Calculations on a freestanding polar orthorhombic (Pmn2_1) HfO2 (011) slab with 5 cation layers (3.4 × 5.1 × 3.8 Å cell setting, bare surfaces identified by the as-cleaved polarization direction) with r2SCAN+rVV10 (remark: not checked against measurements; the film left that phase as it relaxed, and what it became depends on the search; the k-mesh can miss a band edge) yield an ionisation energy of the positively polarised face of 6.77 eV, an ionization energy (IE) at the face with negative polarization charge of 6.77 eV, an electron affinity of the positive polar surface of 2.52 eV, a χ (P⁻ surface) of 2.52 eV and a calculated band gap (counting any surface states) of 4.25 eV.

Calculations on a free-standing (011) film of 6 cation layers cut from polar orthorhombic (Pca21) ZrO2 (polar axis c, with 3 H2O taken up on each face and 1 × (H⁺ taken off on the positive face and H⁺ added on the negative face) per 38 Å² cell) with r2SCAN+rVV10 (remark: not checked against measurements; sensitive to the arrangement of H; the k-mesh can miss a band edge) yield an ionisation energy of the positively polarised face of 6.47 eV, an ionization energy (IE) at the face with negative polarization charge of 6.18 eV, an electron affinity of the positive polar surface of 1.97 eV, a χ (P⁻ surface) of 1.69 eV and a calculated band gap (counting any surface states) of 4.50 eV.

With one-shot HSE06 on r2SCAN+rVV10 orbitals and geometries, we obtain for a substrate-free Hf0.5Zr0.5O2 film with a thickness of 5 cation layers, cut parallel to the (111) plane of the polar Pca21 crystal (c as the polar axis, Hf and Zr alternating plane by plane, 4 O removed from each face of the 45 Å² slab cell with 2 F added for each one) (remark: not checked against measurements; the k-mesh can miss a band edge) an ionisation energy of the positively polarised face of 9.47 eV, an ionization energy (IE) at the face with negative polarization charge of 10.16 eV, an electron affinity of the positive polar surface of 4.04 eV, a χ (P⁻ surface) of 4.73 eV and a calculated band gap (counting any surface states) of 5.44 eV.